DFT results

Cr(CO)₆ adsorbed on Cl-terminated Si(100)-(2×1) with one Cl per dimer atom, coverage 0.85 per nm², intact by r²SCAN+rVV10 → shortest nonbonded distance from adsorbate O to surface Cl 3.32 Å